Computed values

1. CdAl$_{4}$As$_{4}$S in Imm2, no. 44: r²SCAN net moment 0.0 μB per atom
2. Mg2ZnP2 in P3m1: a thermal average over PBEsol's bands (fitted to HSE06's, with spin-orbit coupling) holes' conductivity mass on HSE06's bands 0.443 mₑ